First-principles data

GGA-PBE gives the (100) surface plane of ordered Ga0.25Al0.75 (space group No. 11) (film thickness 19.9 Å) an average nearest-neighbour interatomic distance of 2.832 Å, a geometric slab thickness excluding atomic radii of 19.10 Å and a shortest interatomic distance of 2.810 Å.
GGA-PBEsol predicts that the (001) surface plane of Au2Mn (space group No. 139) (film thickness 8.6 Å) has an average nearest-neighbour interatomic distance of 2.735 Å, a geometric slab thickness excluding atomic radii of 7.135 Å and a shortest interatomic distance of 2.714 Å.
GGA-PBEsol gives the (110) surface of Heusler MnNi2Ge (space group Fm-3m) (6.1 Å film) an average nearest-neighbour interatomic distance of 2.423 Å, a geometric slab thickness excluding atomic radii of 4.285 Å and a shortest interatomic distance of 2.365 Å.
GGA-PBEsol predicts that the (100) surface of rutile VO2 (space group P42/mnm) (9.1 Å film) has an average nearest-neighbour interatomic distance of 1.825 Å, a geometric slab thickness excluding atomic radii of 8.752 Å and a shortest interatomic distance of 1.743 Å.
LDA predicts that the (100) surface plane of PtZrSi2 (space group No. 31) (film thickness 4.1 Å) has an average nearest-neighbour interatomic distance of 2.490 Å, a geometric slab thickness excluding atomic radii of 2.289 Å and a shortest interatomic distance of 2.406 Å.
r²SCAN predicts that the (11-20) surface plane of ordered AlP0.5Sb0.5 (space group No. 156) (film thickness 14.3 Å) has an average nearest-neighbour interatomic distance of 2.428 Å, a geometric slab thickness excluding atomic radii of 13.36 Å and a shortest interatomic distance of 2.303 Å.
GGA-PBEsol gives the (001) surface plane of ZnSrO2 (space group No. 62) (film thickness 11.3 Å) an average nearest-neighbour interatomic distance of 2.054 Å, a geometric slab thickness excluding atomic radii of 9.974 Å and a shortest interatomic distance of 1.865 Å.
GGA-PBEsol predicts that the (11-20) surface of TaP (space group P-6m2) (13.1 Å film) has an average nearest-neighbour interatomic distance of 2.489 Å, a geometric slab thickness excluding atomic radii of 11.59 Å and a shortest interatomic distance of 2.444 Å.